Simulation summary

erbium disilicate in P21/c by DFT-r2SCAN (remark: 4f levels left out) => computed bandgap energy 5.62 eV
Er3InN in Pm-3m, (110) surface by DFT-PBEsol => work function φ 2.74 eV
HoBiO3 in R3c by DFT-r2SCAN => lattice thermal conductivity along the a axis at 300 K from the Boltzmann transport equation with r2SCAN 3.47 W/mK, component of the lattice thermal conductivity tensor along b at 300 K (DFT-r2SCAN, BTE) 3.47 W/mK, phonon thermal conductivity along the c axis at 300 K from r2SCAN Boltzmann transport calculations 3.27 W/mK, thermal-conductivity-weighted median phonon mean free path at 300 K from r2SCAN BTE calculations 32.5 nm, direction-averaged phonon thermal conductivity of the isotopically pure crystal at 300 K from the Boltzmann transport equation with r2SCAN 3.40 W/mK, four-phonon scattering rate of heat-carrying phonons normalized to their total rate at 300 K (Boltzmann equation, r2SCAN functional) 11.3 %
Y4O4S3 in Amm2 by Boltzmann equation in r2SCAN => relative coherence contribution to the lattice thermal conductivity at 300 K (BTE, r2SCAN) 3.76 %, lattice thermal conductivity anisotropy ratio κ_max/κ_min at 300 K (BTE, r2SCAN) 2.51, r2SCAN phonon thermal conductivity κph in the direction of poorest heat conduction at 300 K 3.82 W/mK, r2SCAN BTE mode-averaged phonon linewidth normalized by frequency at 300 K 1.44 %, BTE-calculated mean phonon thermal conductivity κph at 300 K using the r²SCAN functional 7.00 W/mK
HoFeO3 in Pnma by Boltzmann equation in r2SCAN => relative coherence contribution to the lattice thermal conductivity at 300 K (BTE, r2SCAN) 10.51 %, r2SCAN BTE mode-averaged phonon linewidth normalized by frequency at 300 K 2.81 %
Fe2MnSi in F-43m, (331) face by DFT-r2SCAN => E_surf 2.01 J/m2
gallium vanadate in Cmcm, (010) face by DFT-r2SCAN => E_surf 0.61 J/m2
Ta4FeGa in P4/mcc, (111) surface by DFT-r2SCAN => E_surf 2.73 J/m2
ScTi2N in Cmmm, (100) surface by DFT-r2SCAN => work function φ 3.74 eV
Zr3C2Bi in P63/mmc by DFT-r2SCAN => formation energy from the elements -0.86 eV atom⁻¹
SrCu4Sn2 in I4/mcm by DFT-PBEsol => formation energy from the elements -0.24 eV atom⁻¹
Ba5Ga6O14 in Cmc21 by r2SCAN, of the electrons alone, at long wavelengths => optical birefringence 0.017, optical refractive index 1.853
YAgSi in P-62m by DFT-r2SCAN => G-modulus 59 GPa, elastic modulus (E) 147 GPa
HfZrTc2 in Fm-3m by DFT-r2SCAN => mass per unit volume 11.14 g cm⁻³, energy relative to the most stable decomposition products 0 meV atom⁻¹, electronic density of states at the Fermi level N(EF) 0.80 per eV per atom
Zn2TeS in R3m by Boltzmann equation in r2SCAN+rVV10 => relative coherence contribution to the lattice thermal conductivity at 300 K (BTE, r2SCAN) 1.00 %, lattice thermal conductivity anisotropy ratio κ_max/κ_min at 300 K (BTE, r2SCAN) 1.13, smallest principal value of the lattice thermal conductivity tensor at 300 K from the Boltzmann transport equation with r²SCAN 9.54 W/mK, r2SCAN BTE mode-averaged phonon linewidth normalized by frequency at 300 K 2.20 %, BTE-calculated mean phonon thermal conductivity κph at 300 K using the r²SCAN functional 10.39 W/mK
LaMn3Cr4O12 in Im-3 by DFT-r2SCAN => bulk modulus K 221 GPa
MnFeB2 in Amm2 by r2SCAN, from the optical spectrum => intraband plasma frequency 5.02 eV
Sr4Zr3O10 in Fmm2 by DFT-HSE06 => computed bandgap energy 4.85 eV
Lu2CI2 in R-3m by r2SCAN+D4 => bulk modulus K 36 GPa
Sc2Co2Al in Immm by DFT-r2SCAN => formation energy from the elements -0.37 eV atom⁻¹
PrRhGe3 in I4mm by DFT-r2SCAN => average volume per atom 19.6 A^3/atom
Mg7Au2In in I4/mmm by r2SCAN+rVV10 => bulk modulus K 56 GPa
Ca4Nb2O9 in P-3c1 by DFT-HSE06 => lattice thermal conductivity along the a axis at 300 K from the Boltzmann transport equation with HSE06 3.94 W/mK, b-axis lattice thermal conductivity at 300 K (HSE06, phonon BTE) 3.94 W/mK, lattice part of the thermal conductivity parallel to c at 300 K (Boltzmann transport theory, HSE06 hybrid DFT) 4.58 W/mK, phonon mean-free-path at a normalised accumulated thermal conductivity of 0.5 at 300 K (Peierls–Boltzmann equation, HSE06) 25.8 nm, average isotopically pure lattice thermal conductivity at 300 K (BTE, HSE06) 4.18 W/mK, relative weight of the four-phonon channel in the scattering of phonons that carry heat, from HSE06-based Boltzmann transport at 300 K 4.7 %
Fe2Co3Ga in P-3m1 by DFT-r2SCAN => maximum local magnetic moment 3.04 μB, saturation magnetization 1.70 T, magnitude of the spin polarisation of the Fermi-level density of states 68 %, lowest energy among non-FM spin configurations, referenced to FM 108 meV per magnetic atom
AgGaSnSe4 in I-4 by an optimally tuned hybrid (PBE-based, with a spin-orbit correction) => min. direct gap minus Eg (optimally tuned hybrid DFT) 0.00 eV
BaNi2Sc8O15 in Cmc21 by r2SCAN+U (remark: the magnetic order is undecided) => magnetization M 0.00 μ_B/atom
calcium orthostannate in Pbam by PBE0, of the electrons alone, at long wavelengths => optical birefringence 0.056, optical refractive index 1.862
hexagonal pentatitanium trisilicide by DFT-r2SCAN => r2SCAN square-wire resistivity ρ (w = 8 nm, T = 300 K, any SOC correction included) 38.5 micro-ohm cm, τ_Drude(300 K) 16.2 fs, phonon-limited resistivity at 77 K from the Ziman formula (r2SCAN, including any spin-orbit correction) 4.91 micro-ohm cm, plasma energy ħω_p (r2SCAN) 2.56 eV, temperature coefficient of the phonon-limited resistivity at 300 K (r2SCAN, with any spin-orbit correction) 0.392 % per K, ratio of worst-direction to best-direction resistivity in r2SCAN, after any SOC correction 2.08
HoTi2Ga4 in I4/mmm, (110) face by DFT-r2SCAN => E_surf 1.54 J/m2
LiLa2FeO6 in R-3 by DFT-r2SCAN => magnetization M 0.00 μ_B/atom
CaCr3(P2O7)2 in P21/c by r2SCAN+U with the gap of HSE06, with independent particles => k_film(193 nm) 0.07, 193 nm refractive index (RI) of the film 1.88
tetragonal barium magnesium disilicate, (101) face by DFT-r2SCAN => E_surf 0.94 J/m2